Calculated properties

Sc13Mg3 (Amm2) by DFT (r2SCAN) -> free-carrier plasma frequency 1.56 eV, r.m.s. Fermi speed 1.50 ×10⁵ m/s, λ × ρ_0 33.5 ×10⁻¹⁶ Ω m², minimum plasma frequency 1.20 eV, maximum plasma energy ħω_p 2.02 eV, product of resistivity and electron mean free path along the most favourable axis 20.2 ×10⁻¹⁶ Ω m²
hexagonal LaNi4Cu (P-6m2) by DFT (r2SCAN) -> free-carrier plasma frequency 3.35 eV, r.m.s. Fermi speed 2.89 ×10⁵ m/s, λ × ρ_0 15.0 ×10⁻¹⁶ Ω m², minimum plasma frequency 3.08 eV, maximum plasma energy ħω_p 3.84 eV, product of resistivity and electron mean free path along the most favourable axis 11.6 ×10⁻¹⁶ Ω m²
tetragonal La2MgRh3Ga4 (P-4m2) by DFT (r2SCAN) -> free-carrier plasma frequency 3.86 eV, r.m.s. Fermi speed 3.91 ×10⁵ m/s, λ × ρ_0 13.7 ×10⁻¹⁶ Ω m², minimum plasma frequency 2.20 eV, maximum plasma energy ħω_p 4.46 eV, product of resistivity and electron mean free path along the most favourable axis 10.4 ×10⁻¹⁶ Ω m²
monoclinic Y2Ag2Al3 (C2/m) by DFT (r2SCAN) -> free-carrier plasma frequency 3.41 eV, r.m.s. Fermi speed 4.89 ×10⁵ m/s, λ × ρ_0 22.0 ×10⁻¹⁶ Ω m², minimum plasma frequency 2.83 eV, maximum plasma energy ħω_p 3.80 eV, product of resistivity and electron mean free path along the most favourable axis 17.4 ×10⁻¹⁶ Ω m²
Pd2PtAgB (P4/mmm) by DFT (r2SCAN) -> free-carrier plasma frequency 2.72 eV, r.m.s. Fermi speed 6.55 ×10⁵ m/s, λ × ρ_0 45.6 ×10⁻¹⁶ Ω m², minimum plasma frequency 2.34 eV, maximum plasma energy ħω_p 2.89 eV, product of resistivity and electron mean free path along the most favourable axis 39.6 ×10⁻¹⁶ Ω m²
hexagonal Sc3RhPt2Ga3 (P-62m) by DFT (r2SCAN) -> free-carrier plasma frequency 3.27 eV, r.m.s. Fermi speed 3.18 ×10⁵ m/s, λ × ρ_0 17.1 ×10⁻¹⁶ Ω m², minimum plasma frequency 3.27 eV, maximum plasma energy ħω_p 3.28 eV, product of resistivity and electron mean free path along the most favourable axis 14.5 ×10⁻¹⁶ Ω m²
Sr3Pd4In7 (C2/m) by DFT (r2SCAN) -> free-carrier plasma frequency 3.67 eV, r.m.s. Fermi speed 5.73 ×10⁵ m/s, λ × ρ_0 22.3 ×10⁻¹⁶ Ω m², minimum plasma frequency 2.93 eV, maximum plasma energy ħω_p 4.65 eV, product of resistivity and electron mean free path along the most favourable axis 14.2 ×10⁻¹⁶ Ω m²
hexagonal Cr3GaC2 (P63/mmc) by DFT (r2SCAN) -> free-carrier plasma frequency 3.30 eV, r.m.s. Fermi speed 2.95 ×10⁵ m/s, λ × ρ_0 15.9 ×10⁻¹⁶ Ω m², minimum plasma frequency 2.42 eV, maximum plasma energy ħω_p 3.66 eV, product of resistivity and electron mean free path along the most favourable axis 12.8 ×10⁻¹⁶ Ω m²
tetragonal Pd5Pt4Ge4 (I4/m) by DFT (r2SCAN) -> free-carrier plasma frequency 3.86 eV, r.m.s. Fermi speed 5.92 ×10⁵ m/s, λ × ρ_0 21.2 ×10⁻¹⁶ Ω m², minimum plasma frequency 3.21 eV, maximum plasma energy ħω_p 4.91 eV, product of resistivity and electron mean free path along the most favourable axis 14.0 ×10⁻¹⁶ Ω m²
monoclinic MnRhPd6 (C2/m) by DFT (r2SCAN) -> free-carrier plasma frequency 3.80 eV, r.m.s. Fermi speed 2.96 ×10⁵ m/s, λ × ρ_0 13.5 ×10⁻¹⁶ Ω m², minimum plasma frequency 3.68 eV, maximum plasma energy ħω_p 3.90 eV, product of resistivity and electron mean free path along the most favourable axis 12.5 ×10⁻¹⁶ Ω m²
tetragonal Ac2Au4ZnSi3 (P-4m2) by DFT (r2SCAN) -> free-carrier plasma frequency 4.55 eV, r.m.s. Fermi speed 6.59 ×10⁵ m/s, λ × ρ_0 16.8 ×10⁻¹⁶ Ω m², minimum plasma frequency 3.72 eV, maximum plasma energy ħω_p 4.91 eV, product of resistivity and electron mean free path along the most favourable axis 14.0 ×10⁻¹⁶ Ω m²
orthorhombic Sr6Pd2Pt (Pnnm) by DFT (r2SCAN) -> free-carrier plasma frequency 1.70 eV, r.m.s. Fermi speed 3.38 ×10⁵ m/s, λ × ρ_0 62.4 ×10⁻¹⁶ Ω m², minimum plasma frequency 1.44 eV, maximum plasma energy ħω_p 1.84 eV, product of resistivity and electron mean free path along the most favourable axis 53.0 ×10⁻¹⁶ Ω m²
tetragonal La2RuRh3Ge4 (P-4m2) by DFT (r2SCAN) -> free-carrier plasma frequency 3.28 eV, r.m.s. Fermi speed 4.35 ×10⁵ m/s, λ × ρ_0 20.8 ×10⁻¹⁶ Ω m², minimum plasma frequency 2.87 eV, maximum plasma energy ħω_p 3.98 eV, product of resistivity and electron mean free path along the most favourable axis 15.5 ×10⁻¹⁶ Ω m²
cubic TaFe2Ru (F-43m) by DFT (r2SCAN) -> free-carrier plasma frequency 2.73 eV, r.m.s. Fermi speed 3.58 ×10⁵ m/s, λ × ρ_0 27.6 ×10⁻¹⁶ Ω m², transport spin polarization 32 %
tetragonal HfNiIrZn (I-4m2) by DFT (r2SCAN) -> free-carrier plasma frequency 4.96 eV, r.m.s. Fermi speed 6.87 ×10⁵ m/s, λ × ρ_0 13.9 ×10⁻¹⁶ Ω m², minimum plasma frequency 2.62 eV, maximum plasma energy ħω_p 7.74 eV, product of resistivity and electron mean free path along the most favourable axis 5.80 ×10⁻¹⁶ Ω m²
Ni3Au2Sn2 (R-3m) by DFT (r2SCAN) -> free-carrier plasma frequency 5.53 eV, r.m.s. Fermi speed 6.39 ×10⁵ m/s, λ × ρ_0 10.7 ×10⁻¹⁶ Ω m², minimum plasma frequency 4.55 eV, maximum plasma energy ħω_p 5.96 eV, product of resistivity and electron mean free path along the most favourable axis 9.43 ×10⁻¹⁶ Ω m²